According to PET-OMAD-S (machine-learned potential), silicon incorporated on the carbon sublattice (Si$_\text{C}$) (site 2 of 2) in Hf$_5$C$_3$Sn$_2$ (#12) (1 of 9 replaced) has a substitution energy of 2.48 eV.